Calculated properties

Q: What does r2SCAN+rVV10 give for a C atom (bonded to 3 H and Pt) of intact adsorbed Pt(MeCp)Me3 on clean RuAl(110) (at a coverage of 1.00/nm²) (remark: partly dissociated, with a bond stretched by over 18%; at best metastable, as a reacted form is lower)?
A: The bond length C-H is 1.09 Å, the bond length C-Pt is 2.11 Å and the height above the adsorbate-free surface's top heavy atom is 3.5 Å.

Task: estimate the ωB97M-V without VV10//ωB97X-D3(BJ) result for gaseous ZrHF3 (name: trifluorohydridozirconium) (remark: not checked against measurements).
Answer: mean static electronic polarizability 5.85 Å³

Q: What does r2SCAN meta-GGA give for interstitial O in amorphous In-Ga-Zn-O with an In:Ga:Zn atomic ratio of 2:1:3 (charge -2, as an oxide ion, with O bonded to Zn at 1.85 Å, Ga at 2.03 Å, In at 2.19 Å) (remark: a learned potential made the glass)?
A: The highest harmonic wavenumber of the defect's atoms, with the host held is 557 cm-1 and the Bader charge of that O is -1.26 e.

Task: estimate the r2SCAN meta-GGA result for Sn substituting for Si at the (011) twin boundary in C54 TiSi$_{2}$ (0.88 at./nm² of solute, a < b < c).
Answer: shortest Sn-Si distance 2.66 Å, shortest Sn-Ti distance 2.67 Å, Bader charge of the Sn solute -0.35 e and expansion normal to the boundary, relative to the clean one 0.04 Å

Q: What does B2GP-PLYP-D3(BJ)//ωB97X-D3(BJ) give for the gas-phase dissociative ionization e⁻ + Ir(Me-amd)(CO) → Ir(CO) + Me-amd⁺ (rearranged) + 2 e⁻ (Me-amd: N,N'-dimethylacetamidinato) (remark: not checked against measurements)?
A: The thermochemical threshold energy at 0 K is 11.86 eV.

Q: What does scalar-relativistic ωB97M-V give for an isolated pair of neutral P and K atoms (lowest electronic state found, classical scattering by the repulsive part of the potential, by centre-of-mass energy) (remark: not checked against measurements)?
A: The momentum-transfer cross section (at 100 eV) is 3.38 Å², the momentum-transfer cross section (at 300 eV) is 1.91 Å², the momentum-transfer cross section (at 1000 eV) is 0.815 Å² and the momentum-transfer cross section (at 3000 eV) is 0.351 Å².

Q: What does PBE0-D3(BJ)//ωB97X-D3(BJ) give for gaseous GeCl2I2 (name: dichlorodiiodogermane)?
A: The vertical ionization energy is 9.59 eV.

Task: estimate the r2SCAN+rVV10 result for MeSO3H adsorbed on bare Co(0001) (coverage 1.19 per nm², intact) (remark: at best metastable, as a reacted form is lower in r2SCAN+rVV10).
Answer: deformation energy of the surface 0.10 eV, deformation energy of the adsorbate 0.13 eV, interaction energy of the deformed adsorbate and surface -1.08 eV and nonlocal dispersion term of the adsorption energy -0.34 eV

Task: estimate the HSE06 hybrid DFT result for an In atom (bonded to 5 O at 2.01 to 2.30 Å; 6.2 Å into the amorphous In3GaZn2O8 from the interface) in a stack of amorphous Al2O3 on amorphous In3GaZn2O8 (remark: one small model of the interface).
Answer: intrinsic-atomic-orbital (IAO) charge of In (ground state) 1.18 e

Task: estimate the HSE06 (partly with r2SCAN force constants) + T-matrix and Boltzmann transport result for Pt on C's site in 3C-SiC [F-43m] (neutral, 1e20 defects/cm³, 300 K, relaxation-time approximation) (remark: the same calculation in r2SCAN missed its lab check; from a small supercell, whose images affect the defect strongly).
Answer: phonon frequency (below which 50% of the heat is carried) 5.8 THz and phonon mean free path (below which 50% of the heat is carried) 96 nm

Task: estimate the r2SCAN meta-GGA result for a Zn atom (bonded to 4 O and 1 H; to 4 O without the defect; 1.97 Å from the defect) at interstitial H (charge -1; as H on metal; nearest metals Zn at 1.8 Å, Zn at 2.0 Å, Ga at 2.0 Å, Ga at 2.8 Å and Zn at 3.1 Å) in InGaZnO$_{4}$ quenched into the amorphous state at 3 K ps⁻¹ (remark: not checked against measurements; a learned potential made the glass; usually not the lowest form at this charge; without the cell's charged background, about 0.2 eV higher per unit of positive charge; with the core hole its sign may differ).
Answer: initial-state Zn 1s binding-energy shift (relative to its element's mean in the defect-free film) -0.21 eV and initial-state Zn 1s binding-energy shift (relative to the same atom without the defect) -0.11 eV

Q: What does r2SCAN+rVV10 give for P21/c monoclinic ZrO$_{2}$ with 6.25% Gd and 6.25% Ga cation-site substitution and 3.12% compensating O-site vacancies (relaxed lattice parameters and positions (zero stress), one Zr$_{28}$Gd$_{2}$Ga$_{2}$O$_{62}$ SQS, no configurational averaging)?
A: The mean Born effective charge of Gd is 4.00 e, the mean Born effective charge of Zr is 5.23 e, the mean Born effective charge of Ga is 3.48 e and the mean Born effective charge of O is -2.60 e.

Task: estimate the rev-vdW-DF2 result for acetylacetonate transfer from adsorbed Al(acac) to the Mo(321) surface to leave a bare Al adatom (acac: acetylacetonate) (remark: this method missed its lab check; the saddle has no imaginary mode on a rigid slab; DFT didn't follow the whole path).
Answer: activation barrier from the adsorbed reactant 0.88 eV

Task: estimate the PW6B95-D3(BJ)//ωB97X-D3(BJ) result for the gas-phase ligand-exchange reaction SiF$_{4}$ + Al(CH$_{3}$)$_{2}$Cl → SiClF$_{3}$ + Al(CH$_{3}$)$_{2}$F (remark: not checked against measurements).
Answer: reaction enthalpy at 298 K 31.1 kJ/mol

Q: What does r2SCAN+rVV10 give for bis(ethylbenzene)molybdenum adsorbed on clean TiN(100) (1.16 nm² supercell)?
A: The shortest distance from the molecule's H to the surface's Ti is 2.49 Å and the net Bader charge of the adsorbed molecule is -0.10 e.

Task: estimate the PBEsol on r2SCAN+rVV10 geometries result for Y on the Hf sublattice at the 180° domain boundary on (010) in polar orthorhombic Hf$_{0.5}$Zr$_{0.5}$O$_{2}$ (Pca2_1, No. 29) (tetragonal motif maintained, polar layers lined up, layer-by-layer cation alternation along the c axis, -1 charge state, defect at x = 0, y = 0, z = 0 of the nonpolar parent cell, 1 defect per 53 Å² of domain wall) (remark: not checked against measurements; uncorrected for its images' field, which can attract the wall).
Answer: size of its energy difference between the two domains 0.000 eV

Q: What does HISS give for a Si dangling bond (backed by three C) with N in place of the Si near the interface of Al2O3 on 4H-SiC(0001) (0.9 Å deep in 4H-SiC, interface 1, Si-face (0001) 4H-SiC/Al$_{2}$O$_{3}$) (remark: one site in one model; not checked against measurements)?
A: The passivation reaction energy (negative if exothermic) exchanging atoms with N2 molecules and Si (Fermi level at mid-gap of 4H-SiC) is 3.43 eV.

Q: What does ωB97X-D3(BJ) give for gaseous HfCl3(NH3)⁺ (singlet, cation of: amminetrichlorohafnium)?
A: The Hirshfeld charge on the Hf atom is 0.81 e, the Hirshfeld charge on each Cl atom is -0.09 e and the Hirshfeld charge on the ammine ligand is 0.44 e.

Task: estimate the RPBE//r2SCAN+rVV10 result for the ligand transfer F* + Sn(acac)2 → acac* + SnF(acac), which hands acac to a top Al atom (originally bonded to 4 F and 2 O) on glassy AlOF (1.39 nm² surface cell) (remark: r2SCAN+rVV10 missed its lab check on barriers; a lower path may exist; crowded by its periodic images; one site of one small amorphous model; the saddle covers only part of the step; the saddle may be that of another motion; the starting site has a lower form).
Answer: activation barrier (from the adsorbed state) 2.21 eV, transition-state energy (relative to the separated reactants) 2.52 eV and reverse barrier (from an intermediate) 0.35 eV

Q: What does RPBE ΔSCF on r2SCAN+rVV10 geometries give for a Cl atom (bonded to B, and to Cu of the surface) of intact adsorbed BCl2 on bare Cu(111) (coverage 1.14 per nm²) (remark: not checked against measurements)?
A: The core-level Cl 2p3/2 binding-energy shift (relative to Cl bonded to H in gaseous HCl, after adding the adsorbate-free surface's work function) is -3.68 eV.

Task: estimate the transition-state theory on rev-vdW-DF2//r2SCAN+rVV10 result for tetrakis(tert-butoxo)hafnium adsorbed on a full inhibitor layer of acetic acid (bound by AcOH + OH* → C2H3O2* + H2O; 6.7 per nm²), less one molecule per cell, on OH-terminated amorphous HfO$_{2}$ (6.7 OH nm⁻²) (1.19 nm² supercell) (remark: not checked against measurements; crowded by its periodic images; one patch of a glass that a learned potential made; with estimated vibrations).
Answer: log10 of the rate constant of molecular desorption in s⁻¹ (150 °C) 12.2

Task: estimate the HSE06 hybrid DFT result for an adatom of H on free-standing monolayer 1T-HfSe2 (remark: depends on the cell's size; not checked against measurements).
Answer: binding energy of the free neutral atom to the sheet (positive if bound) 1.00 eV

Task: estimate the DFT (PBEsol) result for cubic NV$_{3}$Zn$_{2}$ [P4$_{1}$32, #213] (at the r2SCAN equilibrium geometry).
Answer: product ρλ of resistivity and mean free path (constant mean free path) 41.5 ×10⁻¹⁶ Ω m²

Task: estimate the HSE06 hybrid DFT result for H interstitial close to the Si(001)/Si$_{4}$O$_{5}$N$_{2}$ interface (8.2 Å from interface 2 into the Si, q = +1: bonded to 2 Si, q = -1: bonded to 1 Si) (remark: one site in one model; this method missed its lab check).
Answer: effective correlation energy U (charge 0) -0.15 eV